Simulation summary

AuRh2NiSc4 [R-3m]; r²SCAN; interband ε2 (3 eV): 8.9; interband ε2 (5 eV): 12
CaNbB2O6 [R-3]; r²SCAN; elastic constant (C11): 248 GPa; elastic constant (C12): 109 GPa; elastic constant (C13): 85.8 GPa; elastic constant (C33): 139 GPa; elastic constant (C44): 47.4 GPa; elastic constant (C14): 25.1 GPa